{"compound": "rhombohedral HfTiC2", "space_group": "R-3m", "method": "PBEsol", "volume [Å³ per atom]": 11.1}